DFT results

We ran HSE06 on AgNCO [R3m] (on the lattice of NaNCO) and found that its theoretical direct band gap is 3.165 eV.